First-principles data

Be1 Cu2 Sn1 Te4 in I-4, no. 82 / r²SCAN+rVV10 / lattice thermal conductivity along a at 300 K by the Boltzmann equation in r2SCAN: 9.79 W/(m K) / lattice thermal conductivity along b at 300 K by the Boltzmann equation in r2SCAN: 9.79 W/(m K) / lattice thermal conductivity along c at 300 K by the Boltzmann equation in r2SCAN: 8.34 W/(m K) / free path beyond which half of the heat is carried at 300 K by the Boltzmann equation in r2SCAN: 130.7 nm / mean lattice thermal conductivity with one isotope of each element at 300 K by the Boltzmann equation in r2SCAN: 9.56 W/(m K) / share of the heat-carrying phonons' scattering that is by four-phonon collisions at 300 K by the Boltzmann equation in r2SCAN: 14.1 %
Cu3In2GaSe6 in C2 / r²SCAN / lattice thermal conductivity along a at 300 K by the Boltzmann equation in r2SCAN: 5.47 W/(m K) / lattice thermal conductivity along b at 300 K by the Boltzmann equation in r2SCAN: 5.83 W/(m K) / lattice thermal conductivity along c at 300 K by the Boltzmann equation in r2SCAN: 5.75 W/(m K) / free path beyond which half of the heat is carried at 300 K by the Boltzmann equation in r2SCAN: 232.6 nm / mean lattice thermal conductivity with one isotope of each element at 300 K by the Boltzmann equation in r2SCAN: 5.71 W/(m K) / share of the heat-carrying phonons' scattering that is by four-phonon collisions at 300 K by the Boltzmann equation in r2SCAN: 14.7 %
Mo1 O7 Te1 Zn2 in P21, no. 4 / r²SCAN / lattice thermal conductivity along a at 300 K by the Boltzmann equation in r2SCAN: 1.68 W/(m K) / lattice thermal conductivity along b at 300 K by the Boltzmann equation in r2SCAN: 1.33 W/(m K) / lattice thermal conductivity along c at 300 K by the Boltzmann equation in r2SCAN: 1.31 W/(m K) / free path beyond which half of the heat is carried at 300 K by the Boltzmann equation in r2SCAN: 16.8 nm / mean lattice thermal conductivity with one isotope of each element at 300 K by the Boltzmann equation in r2SCAN: 1.45 W/(m K) / share of the heat-carrying phonons' scattering that is by four-phonon collisions at 300 K by the Boltzmann equation in r2SCAN: 15.2 %
Mg2GeO4 in Fd-3m / r²SCAN / lattice thermal conductivity along a at 300 K by the Boltzmann equation in r2SCAN: 34.27 W/(m K) / lattice thermal conductivity along b at 300 K by the Boltzmann equation in r2SCAN: 34.27 W/(m K) / lattice thermal conductivity along c at 300 K by the Boltzmann equation in r2SCAN: 34.27 W/(m K) / free path beyond which half of the heat is carried at 300 K by the Boltzmann equation in r2SCAN: 116.5 nm / mean lattice thermal conductivity with one isotope of each element at 300 K by the Boltzmann equation in r2SCAN: 35.79 W/(m K) / share of the heat-carrying phonons' scattering that is by four-phonon collisions at 300 K by the Boltzmann equation in r2SCAN: 2.4 %